{"compound": "Co2Ni2Cu", "space_group": "R3m", "system": "-0.75% biaxial strain in the (0001) plane", "method": "DFT-LDA", "D(E) averaged from about 0.2 eV below to about 0.2 eV above EF [states/eV per atom]": 1.017, "spin polarization near the Fermi level [%]": -67.18, "largest single-site spin moment (m_max) [μB]": 1.613, "total energy per atom referenced to zero strain [meV/atom]": 2.331}
{"compound": "W", "space_group": "Fm-3m", "method": "DFT (PBE)", "D(E) averaged from about 0.2 eV below to about 0.2 eV above EF [states/eV per atom]": 1.326, "mean Fermi velocity ⟨vF⟩ [10⁵ m/s]": 4.580}
{"compound": "intermetallic CuBi2", "space_group": "I4/mmm", "method": "PBE+D3(BJ)", "D(E) averaged from about 0.2 eV below to about 0.2 eV above EF [states/eV per atom]": 0.530, "mean Fermi velocity ⟨vF⟩ [10⁵ m/s]": 8.767}
{"compound": "Cu2BiSb", "space_group": "P-6m2", "method": "BLYP", "D(E) averaged from about 0.2 eV below to about 0.2 eV above EF [states/eV per atom]": 0.465, "mean Fermi velocity ⟨vF⟩ [10⁵ m/s]": 7.305}